Computed values

tungsten diselenide, 2D sheet | r²SCAN | ionization energy: 5.34 eV